DFT results

crystal & system & theory & d$_{NN}$(Pd–O) at q = +2 [Å] & d$_{NN}$(Pd–O) at q = +1 [Å] & d$_{NN}$(Pd–O) at q = 0 [Å] & d$_{NN}$(Pd–O) at q = -2 [Å] \\
\hline
monoclinic hafnia & interstitial Pd & r²SCAN & 2.00 & 2.10 & 2.07 & 2.14 \\